First-principles data

Calculations on the reaction HfCp(NMe2)3 → Hf(C5H5)(NMe2)2* + NMe2* (HfCp(NMe2)3 = (cyclopentadienyl)tris(dimethylamido)hafnium) on (0001)-oriented wurtzite ZnO with a hydroxyl-terminated surface carrying 5.6 bridged OH groups/nm² (1.08 nm² periodic slab model) with optB88-vdW//r2SCAN+rVV10 (remark: not checked against measurements; the polar slab has an unscreened field) yield a ΔE$_r$ for forming the adsorbed products from the non-interacting reactants, with the surface annealed of -2.34 eV.
With transition-state theory on r2SCAN+rVV10, we obtain for tris(cyclopentadienyl)lanthanum adsorbed on a full inhibitor layer of butanethiol (bound by BuSH + OH* → C4H9S* + H2O; 3.3 per nm²) on amorphous HfO2 with 6.7 OH per nm² (1.19 nm² cell, gas at 10 Pa) (remark: not checked against measurements; one patch of a glass that a learned potential made; with estimated vibrations) a log10 of the equilibrium site occupancy (fraction of sites) by the intact molecule at 250 °C, neglecting reactions of -3.4.